Relaxed structures from a DFT study of N2 adsorbed on Al/Co-terminated CoAl(110) precovered with 5.5 Al(CH3) per nm²

They can include metastable forms and reference structures, such as a clean host or a free molecule. Learned potentials proposed many of the starting structures, and made any amorphous part.

A slab (Al37C5Co32H15N2), relaxed in rev-vdW-DF2 with the first 32 atoms held:
91
Lattice="9.8332 0 0 -3.2777 9.2708 0 0 0 25" pbc="T T F"
Al 0 0 6
Co 2.458 0 6
Al 4.917 0 6
Co 7.375 0 6
Co -0.819 2.318 6
Al 1.639 2.318 6
Co 4.097 2.318 6
Al 6.555 2.318 6
Al -1.639 4.635 6
Co 0.819 4.635 6
Al 3.278 4.635 6
Co 5.736 4.635 6
Co -2.458 6.953 6
Al 0 6.953 6
Co 2.458 6.953 6
Al 4.917 6.953 6
Co 0.819 1.159 8.007
Al 3.278 1.159 8.007
Co 5.736 1.159 8.007
Al 8.194 1.159 8.007
Al 0 3.477 8.007
Co 2.458 3.477 8.007
Al 4.917 3.477 8.007
Co 7.375 3.477 8.007
Co -0.819 5.794 8.007
Al 1.639 5.794 8.007
Co 4.097 5.794 8.007
Al 6.555 5.794 8.007
Al -1.639 8.112 8.007
Co 0.819 8.112 8.007
Al 3.278 8.112 8.007
Co 5.736 8.112 8.007
Al -0.001 0.017 10.01
Co 2.451 0.005 10.007
Co 7.358 0.01 10.027
Co -0.805 2.321 10.007
Al 1.648 2.309 10.043
Co 4.099 2.305 10.041
Al 6.553 2.313 10.022
Co 0.828 4.623 10.025
Al 3.282 4.619 10.006
Co 5.742 4.641 9.988
Al -1.636 4.655 10.007
Al -0.007 6.941 10.005
Co 2.455 6.949 9.992
Al 4.906 6.958 9.994
Co 7.372 6.952 10.009
Al 1.651 9.268 10.028
Co 7.408 3.541 11.948
Co 4.083 5.766 11.941
Co 0.803 8.064 11.95
Co 5.718 8.159 11.948
Al 8.175 1.218 12.035
Al 0.005 3.48 12.018
Al 4.992 3.482 12.018
Al 1.653 5.788 12.013
Al -1.651 8.105 12.004
Al 3.292 1.091 12.052
Co 0.813 1.152 12.138
Co 2.502 3.457 12.139
Co -0.83 5.796 12.115
Al 6.483 5.853 12.081
Al 3.283 8.052 12.123
Co 5.742 1.136 12.155
N 5.711 1.163 13.926
Al 8.077 4.52 13.931
Al 3.486 4.8 13.927
Al 0.102 7.088 13.921
Al 6.398 9.073 13.929
Al 1.631 2.331 14.01
N 5.688 1.187 15.054
C 3.851 5.008 15.849
C 7.9 4.353 15.882
C 0.249 7.261 15.876
C 6.154 8.768 15.857
C 1.538 2.394 15.981
H 4.708 5.689 15.975
H 5.761 7.751 16.016
H 7.233 3.512 16.133
H 0.962 8.06 16.136
H 8.686 0.203 16.262
H 4.104 4.049 16.327
H 7.475 5.268 16.325
H 0.595 6.326 16.345
H -0.723 7.51 16.331
H 2.335 1.764 16.413
H 0.577 2.019 16.359
H 1.683 3.413 16.366
H -0.961 4.173 16.369
H 3 5.444 16.396
H -2.758 8.882 16.446

A slab (Al37C5Co32H15N2), relaxed in rev-vdW-DF2 with the first 32 atoms held:
91
Lattice="9.8332 0 0 -3.2777 9.2708 0 0 0 25" pbc="T T F"
Al 0 0 6
Co 2.458 0 6
Al 4.917 0 6
Co 7.375 0 6
Co -0.819 2.318 6
Al 1.639 2.318 6
Co 4.097 2.318 6
Al 6.555 2.318 6
Al -1.639 4.635 6
Co 0.819 4.635 6
Al 3.278 4.635 6
Co 5.736 4.635 6
Co -2.458 6.953 6
Al 0 6.953 6
Co 2.458 6.953 6
Al 4.917 6.953 6
Co 0.819 1.159 8.007
Al 3.278 1.159 8.007
Co 5.736 1.159 8.007
Al 8.194 1.159 8.007
Al 0 3.477 8.007
Co 2.458 3.477 8.007
Al 4.917 3.477 8.007
Co 7.375 3.477 8.007
Co -0.819 5.794 8.007
Al 1.639 5.794 8.007
Co 4.097 5.794 8.007
Al 6.555 5.794 8.007
Al -1.639 8.112 8.007
Co 0.819 8.112 8.007
Al 3.278 8.112 8.007
Co 5.736 8.112 8.007
Al -0.001 0.001 10.033
Co 2.438 0.011 10.002
Co 7.379 0.012 10.03
Co -0.807 2.302 10.001
Al 1.645 2.312 10.025
Co 4.097 2.313 10.03
Al 6.558 2.314 10.023
Al -1.634 4.643 9.992
Co 0.85 4.629 10.012
Al 3.28 4.635 10.033
Co 5.726 4.652 9.995
Co 2.468 6.926 10
Al 0.003 6.95 9.995
Al 4.906 6.96 10.023
Co 7.351 6.966 10.006
Al 1.633 9.268 10.014
Co 0.802 8.083 11.917
Al 3.282 1.112 12.044
Al -0.008 3.49 11.966
Al 4.998 3.475 11.986
Co 7.408 3.527 11.955
Co -0.833 5.776 11.968
Al 6.538 5.814 12.021
Al -1.584 8.044 12.027
Al 3.208 8.12 11.964
Co 0.829 1.141 12.115
Co 5.731 1.152 12.136
Al 8.191 1.221 12.077
Co 2.492 3.462 12.113
Al 1.577 5.806 12.139
Co 4.074 5.8 12.112
Co 5.707 8.139 12.111
N 5.685 1.117 13.906
Al 8.182 4.662 13.878
Al 1.494 2.423 13.978
Al 3.481 4.5 13.99
Al 4.702 7.102 13.981
Al -3.093 9.127 13.991
N 5.656 1.103 15.033
C 7.974 4.78 15.831
C 1.038 2.749 15.879
C 4.012 4.146 15.863
C 4.172 7.469 15.853
C -2.57 8.748 15.863
H 5.038 4.502 16.039
H 3.129 7.149 16.012
H -1.527 9.064 16.03
H 0.025 2.389 16.113
H 4.003 3.064 16.067
H 1.079 3.822 16.12
H 7.115 5.428 16.071
H -2.623 7.668 16.065
H 4.218 8.549 16.061
H 7.775 3.794 16.281
H -0.975 5.215 16.321
H 1.737 2.233 16.555
H 3.358 4.636 16.598
H 4.799 6.954 16.595
H -3.2 9.258 16.606

A slab (Al37C5Co32H15), relaxed in rev-vdW-DF2 with the first 32 atoms held:
89
Lattice="9.8332 0 0 -3.2777 9.2708 0 0 0 25" pbc="T T F"
Al 0 0 6
Co 2.458 0 6
Al 4.917 0 6
Co 7.375 0 6
Co -0.819 2.318 6
Al 1.639 2.318 6
Co 4.097 2.318 6
Al 6.555 2.318 6
Al -1.639 4.635 6
Co 0.819 4.635 6
Al 3.278 4.635 6
Co 5.736 4.635 6
Co -2.458 6.953 6
Al 0 6.953 6
Co 2.458 6.953 6
Al 4.917 6.953 6
Co 0.819 1.159 8.007
Al 3.278 1.159 8.007
Co 5.736 1.159 8.007
Al 8.194 1.159 8.007
Al 0 3.477 8.007
Co 2.458 3.477 8.007
Al 4.917 3.477 8.007
Co 7.375 3.477 8.007
Co -0.819 5.794 8.007
Al 1.639 5.794 8.007
Co 4.097 5.794 8.007
Al 6.555 5.794 8.007
Al -1.639 8.112 8.007
Co 0.819 8.112 8.007
Al 3.278 8.112 8.007
Co 5.736 8.112 8.007
Al -0.002 0.017 10.015
Co 2.452 0.01 10.014
Al 4.931 -0.001 10.007
Co -0.806 2.318 10.012
Al 1.648 2.31 10.05
Co 4.08 2.32 10.02
Al 6.55 2.308 10.011
Co 0.824 4.627 10.02
Al 3.282 4.618 10.012
Co 5.739 4.639 9.995
Al -1.641 4.65 10.017
Al -0.003 6.948 10.016
Co -2.458 6.951 10.006
Co 2.459 6.95 9.995
Al 4.906 6.959 9.996
Co 4.103 9.266 10.002
Co 5.736 1.122 11.947
Co 4.083 5.771 11.941
Al -0.001 3.479 12.014
Co 7.394 3.521 11.963
Al 1.652 5.793 12.009
Al -1.645 8.108 12.001
Co 0.827 8.092 11.967
Co 5.719 8.154 11.951
Al 3.327 1.099 12.106
Co 0.811 1.151 12.136
Al 8.136 1.215 12.081
Al 4.999 3.44 12.065
Co 2.495 3.465 12.142
Co -0.829 5.798 12.12
Al 6.483 5.847 12.078
Al 3.275 8.083 12.188
Al 8.065 4.513 13.934
Al 3.48 4.811 13.926
Al 0.112 7.102 13.923
Al 6.411 9.072 13.929
Al 1.615 2.339 14.009
C 7.885 4.391 15.89
C 3.816 5.036 15.853
C 0.246 7.249 15.882
C 6.204 8.744 15.859
C 1.489 2.42 15.979
H 4.677 5.71 15.986
H 5.856 7.711 16.016
H 7.214 3.56 16.158
H 0.973 8.029 16.157
H 8.717 0.146 16.282
H 0.512 2.066 16.337
H 7.461 5.319 16.308
H 0.568 6.302 16.344
H -0.725 7.512 16.331
H 2.261 1.779 16.436
H 1.643 3.44 16.358
H 4.048 4.082 16.351
H -0.979 4.221 16.386
H 2.959 5.489 16.376
H -2.703 8.89 16.435
